First-principles data

compound	case	method	remark	result
Ru (0001), bare	RuO4 adsorbed on a full inhibitor layer of benzenethiol (bound by PhSH → C6H5S* + ½ H2; 1.9 per nm²), 1.57 nm² cell, gas at 10 Pa	transition-state theory on optB88-vdW//r2SCAN+rVV10	not checked against measurements; with estimated vibrations	log10 of the equilibrium fractional coverage by the intact molecule at 250 °C, ignoring reactions 0.0
bare Ir(111) versus methylated amorphous SiO<sub>2</sub> (a model of SiOCH), with 2.8 Si-CH<sub>3</sub> and 1.4 OH per nm²	initial uptake of bis(ethylcyclopentadienyl)ruthenium with no inhibitor, precursor at 10 Pa	transition-state theory on r2SCAN+rVV10 (no better than guessing on published processes)	this method missed its lab check on sticking probabilities; first steps on ideal surfaces, not a film's selectivity; one patch of a glass that a learned potential made; the limits are for a further step that takes 1 s or no time; the slab may have a lower form; this approach missed its lab check on selectivity; uptake on Ir(111) may be too high; uptake on SiOCH may be too high	lower bound on log10 of the ratio of uptake rates, Ir(111) to SiOCH, at 150 °C 18.8; upper limit of log10(R_Ir(111)/R_SiOCH) for uptake at 150 °C 22.8